Simulation summary

Calculations on a bilayer of boron phosphide on WSSe (Se-W-S from the bottom) in AbA Ab stacking (sites labeled bottom to top, uppercase for anions and lowercase for cations, strained to the same lattice parameter) with DFT-LDA (remark: not checked against measurements) yield an energy relative to AbA Bc stacking of 41.38 meV per unit cell, an interlayer spacing between the facing atomic planes of 3.526 Å and an electrostatic potential step (vacuum above minus below) of -640.9 mV.